DFT results

YZrZn2 in P4/mmm; DFT-LDA (remark: doubtful: it includes the strain energy of another functional's geometry); ΔH<sub>f</sub> -0.29 eV per atom
Ba<sub>2</sub>MgBi<sub>2</sub> in Cmc2<sub>1</sub>, No. 36; DFT (PBEsol); ΔH<sub>f</sub> -0.85 eV per atom
Mg<sub>2</sub>ZnAl<sub>3</sub>Sb<sub>3</sub>Te<sub>3</sub> in Cm, No. 8; HSE06 hybrid DFT; ΔH<sub>f</sub> -0.55 eV per atom
InGaAl2BSb5 in Cm; PET-MAD-S 1.6 (machine-learned potential); ΔH<sub>f</sub> -0.05 eV per atom
Ca<sub>4</sub>AgAu<sub>2</sub>Bi in R-3m, No. 166; r2SCAN meta-GGA; ΔH<sub>f</sub> -0.75 eV per atom
Fe4RuCo4Ni in Pm; DFT (PBEsol); ΔH<sub>f</sub> 0.06 eV per atom
GeBiSbTe4 in Pm; r2SCAN+rVV10; ΔH<sub>f</sub> -0.14 eV per atom
CsTlO<sub>2</sub> in R-3m, No. 166; revTPSS (remark: doubtful: it includes the strain energy of another functional's geometry); ΔH<sub>f</sub> -0.94 eV per atom
Zr<sub>8</sub>C<sub>5</sub>N in Immm, No. 71; vdW-DF-C09 (remark: doubtful: it includes the strain energy of another functional's geometry); ΔH<sub>f</sub> -1.11 eV per atom
W4Ni9 in R-3m; r2SCAN+rVV10 (remark: doubtful: it includes the strain energy of another functional's geometry); ΔH<sub>f</sub> 0.01 eV per atom
Nb3MoCo3 in P6mm; HSE06 hybrid DFT; ΔH<sub>f</sub> 0.20 eV per atom
Ca<sub>3</sub>MnGa<sub>3</sub>Ge<sub>2</sub> in P-62m, No. 189; r2SCAN meta-GGA; ΔH<sub>f</sub> -0.51 eV per atom
monoclinic WNbTe4 in Cm, no. 8, 2D slab, 1-layer slab; vdW-DF2 (remark: doubtful: it includes the strain energy of another functional's geometry); ΔH<sub>f</sub> 0.11 eV per atom
GdY<sub>2</sub>Ag<sub>3</sub>In<sub>3</sub> in Amm2, No. 38; PET-OMat-S (machine-learned potential); ΔH<sub>f</sub> -0.44 eV per atom
ordered Mo<sub>0.5</sub>W<sub>2.5</sub>Si in P-4m2, No. 115; MS2; ΔH<sub>f</sub> -0.07 eV per atom
InGa<sub>2</sub>BAs<sub>4</sub> in Cm, No. 8; r2SCAN meta-GGA; ΔH<sub>f</sub> -0.19 eV per atom
Ba2Y2LiCuSe6 in Pm; PET-OMAD-S (machine-learned potential); ΔH<sub>f</sub> -1.71 eV per atom
strontium thioaluminate in I422, No. 97; MS1; ΔH<sub>f</sub> -1.60 eV per atom
CoAg in P-3m1, No. 164; HSE06 hybrid DFT (remark: doubtful: it includes the strain energy of another functional's geometry); ΔH<sub>f</sub> 0.14 eV per atom
Rb<sub>3</sub>KC<sub>4</sub>O<sub>4</sub> in Amm2, No. 38; WC (remark: doubtful: it includes the strain energy of another functional's geometry); ΔH<sub>f</sub> -0.83 eV per atom
In<sub>2</sub>GaTe<sub>3</sub> in I4/mmm, No. 139; PET-OMAD-S (machine-learned potential); ΔH<sub>f</sub> -0.26 eV per atom
Ti<sub>3</sub>Au<sub>4</sub> in I4/mmm, No. 139; DFT (PBEsol); ΔH<sub>f</sub> -0.48 eV per atom
SrPdZnGa2 in I-4m2; HSE06 hybrid DFT (remark: doubtful: it includes the strain energy of another functional's geometry); ΔH<sub>f</sub> -0.56 eV per atom
RuIrCo4 in Amm2; r2SCAN meta-GGA (remark: doubtful: it includes the strain energy of another functional's geometry); ΔH<sub>f</sub> 0.09 eV per atom
MnCoFePt5Pd2Ni2 in Pm; DFT (PBEsol); ΔH<sub>f</sub> -0.05 eV per atom
WCr<sub>5</sub> in C2/m, No. 12; AM05 (remark: doubtful: it includes the strain energy of another functional's geometry); ΔH<sub>f</sub> 0.06 eV per atom
FeRuCo<sub>4</sub>Ga<sub>8</sub> in P4/mmm, No. 123; DFT (PBEsol); ΔH<sub>f</sub> -0.28 eV per atom
VHf<sub>2</sub>SeS<sub>5</sub> in Cm, No. 8; PET-OMat-S (machine-learned potential) (remark: doubtful: it includes the strain energy of another functional's geometry); ΔH<sub>f</sub> -1.24 eV per atom
Sr<sub>2</sub>Ag<sub>3</sub>Au<sub>3</sub>Ga<sub>8</sub> in Immm, No. 71; MACE-MPA-0 (machine-learned potential); ΔH<sub>f</sub> -0.33 eV per atom
AlIn<sub>2</sub>GaSe<sub>2</sub>S<sub>2</sub> in Cm, No. 8; r2SCAN+D3(BJ); ΔH<sub>f</sub> -0.73 eV per atom
V<sub>4</sub>C<sub>2</sub>PS in P-6m2, No. 187; PET-OMAD-S (machine-learned potential); ΔH<sub>f</sub> -0.84 eV per atom
Pt<sub>7</sub>Ni<sub>2</sub> in P-31m, No. 162; r2SCAN meta-GGA; ΔH<sub>f</sub> -0.09 eV per atom